Calculations on Ta2NbMoC3 (space group R3m) with SG4 yield an enthalpy of formation of -0.46 eV/atom.

Calculations on Hg2Cd4SeTe5 (space group P3m1) with GAM yield an enthalpy of formation of -0.29 eV/atom.

With LAK, we obtain for cubic Ag2AuIn (space group F-43m) (remark: doubtful: it includes the strain energy of another functional's geometry) an enthalpy of formation of -0.05 eV/atom.

With LDA, we obtain for cubic Ba2TiPdO6 (space group Fm-3m) (remark: doubtful: it includes the strain energy of another functional's geometry) an enthalpy of formation of -2.63 eV/atom.

With HSE06, we obtain for tetragonal SrIrSn (space group P4/nmm) an enthalpy of formation of -0.55 eV/atom.

With PBEsol, we obtain for monoclinic BaPbMgO2Br2 (space group Cm) an enthalpy of formation of -2.01 eV/atom.

With LDA, we obtain for rhombohedral W3N2 (space group R-3m) an enthalpy of formation of -0.24 eV/atom.

With LDA, we obtain for cubic LiVOsSn (space group F-43m) an enthalpy of formation of -0.19 eV/atom.

With r2SCAN, we obtain for monoclinic Hf2IClBr4 (space group Pm) (remark: doubtful: it includes the strain energy of another functional's geometry) an enthalpy of formation of -1.62 eV/atom.

With PBEsol, we obtain for trigonal Pd3InCu2 (space group P-3m1) an enthalpy of formation of -0.07 eV/atom.

With r²SCAN+rVV10, we obtain for monoclinic SrPbCdO2Br2 (space group Cm) an enthalpy of formation of -1.90 eV/atom.

With PBEsol, we obtain for cubic OsPdSb (space group F-43m) an enthalpy of formation of 0.33 eV/atom.